DFT results

RPBE//r2SCAN+rVV10 run on initially bare Cu(100), after adsorbing 3.9 S per nm², 1.01 nm² cell (remark: r2SCAN+rVV10 missed its lab check on level shifts) finished: work function Φ = 5.03 eV, work function change upon surface modification = 0.69 eV
rev-vdW-DF2//r2SCAN+rVV10 run on W(110) with 10.6 Cl atoms per nm² coadsorbed with a pre-existing (2×1) half monolayer of O in three-fold hollow sites, 1.13 nm² surface cell (remark: a rebuilt layer, which a real surface needn't reach; r2SCAN+rVV10 missed its lab check on level shifts) finished: work function Φ = 6.22 eV, work function change upon surface modification = 0.96 eV
r2SCAN+rVV10 run on Ag(111) surface carrying 13.9 adsorbed nitrogen atoms per nm², with no termination before adsorption, 0.86 nm² surface cell (remark: a rebuilt layer, which a real surface needn't reach; the slab may be too thin; this method missed its lab check on level shifts) finished: work function Φ = 5.99 eV, work function change upon surface modification = 1.48 eV
rev-vdW-DF2 run on an adlayer of vtms on Al/Cu-terminated η2-CuAl(001) (axes b < c < a), 1.48 nm² cell, vtms: vinyltrimethylsilane, SiC5H12 finished: work function of the adsorbate-covered surface at 0.7 per nm² = 4.24 eV, average Bader charge per adsorbate at a coverage of 0.7 nm⁻² = -1.35 e, work function of the adsorbate-covered surface at 1.4 per nm² = 4.34 eV, average Bader charge per adsorbate at a coverage of 1.4 nm⁻² = -1.33 e, work function of the adsorbate-covered surface at 2.0 per nm² = 4.37 eV, average Bader charge per adsorbate at a coverage of 2.0 nm⁻² = -1.32 e